Simulation summary

With rev-vdW-DF2//r2SCAN+rVV10, we obtain for SiH3(NMe2) adsorbed on bare GaP(110) (coverage 0.80 per nm², intact) (remark: the same calculation in r2SCAN+rVV10 missed its lab check) an energy of adsorption, negative when adsorption is favorable of -0.84 eV. Calculations on atomic Cl adsorbed on Si-terminated PtSi(011) (axes b < a < c) precovered with 10.1 Pt per nm² (1.58 nm² cell) with RPBE//rev-vdW-DF2 (remark: the same calculation in rev-vdW-DF2 missed its lab check on clean surfaces; the surface itself rearranges; an adsorbed state may be short-lived) yield an Ead (negative = bound) of -2.80 eV and an adsorption energy relative to that on the clean surface (positive = destabilized) of 0.68 eV.